crystal & symmetry & case & method & remark & formation energy [eV/atom] \\
\hline
NaCrV$_2$O$_6$ (sodium chromium vanadium oxide) & Cmm2 & - & PBE+U & - & -2.25 \\
SrPbF$_4$ (strontium lead fluoride) & P4/nmm & - & SevenNet-0+D3(BJ) (machine-learned potential) & - & -3.04 \\
Cr$_2$F$_5$ (chromium(II,III) fluoride) & C2/c & spin-polarized, FM & DFT (PBE) & - & -2.46 \\
Mo2Ti2Si3Ge & Pm & - & PET-OMat-S (machine-learned potential) & - & -0.33 \\
Pb2Si & Imm2 & - & DFT (PBE) & - & 0.40 \\
AuLaO$_2$ (gold lanthanum oxide) & P6$_3$/mmc & - & SevenNet-0 (machine-learned potential) & - & -2.23 \\
Ge$_3$S$_2$Te & I4/mmm & - & DFT (PBE) & - & -0.10 \\
Mn-Fe-Pd-Ni compound MnFePd$_3$Ni$_3$ & Amm2 & - & DFT (r2SCAN) & doubtful: it includes the strain energy of another functional's geometry & -0.18 \\
SnGeSi4N8 & Pm & - & PET-MAD-S 1.6 (machine-learned potential) & - & -0.76 \\
Sr2SnTiO6 & Pmm2 & - & DFT (PBEsol) & - & -2.76 \\
SnHfO$_4$ (tin hafnium oxide) & Cmmm & - & WC & - & -2.61 \\
SiPb & F-43m & - & SevenNet-l3i5 (machine-learned potential) & - & 0.53 \\